DFT results

Calculations on NbZrN$_{2}$ in P-6m2 (ε_[11-20] = +3%, uniaxial) with DFT (PBE) yield a unit-cell parameter c of 5.543 angstrom, a density ρ of 7.625 g/cm3, a mean NN distance of 2.222 angstrom, a distance from zirconium to the closest atom in its first coordination shell of 2.279 angstrom, a largest Zr–ligand distance in the first coordination shell of 2.311 angstrom and an average lateral strain of -0.684 %.
Calculations on Sc3InN4 in Pm-3m (at 15 GPa) with HSE06 hybrid DFT yield a calculated smallest direct gap of 1.686 eV.
With DFT (PBEsol), we obtain for AlGa$_{2}$N$_{3}$ in P6$_{3}$mc (+1.12% shear deformation between [0001] and [11-20]) an ε$_{s}$ of 9.7.
In experiments on unstrained C (diamond, Fd-3m), the smallest direct gap is 7.3 eV (298 K). With DFT (PBE), we obtain for cubic diamond (C) (-3% biaxial (001) strain at constant perpendicular cell length) a calculated smallest direct gap of 5.465 eV.